Compound & Symmetry & Case & Theory & Maximum site-projected spin moment [μB] \\
\hline
F$_{6}$TiV & I4/mmm & same cell size and shape as ZrVF$_{6}$ & rSCAN & 2.539 \\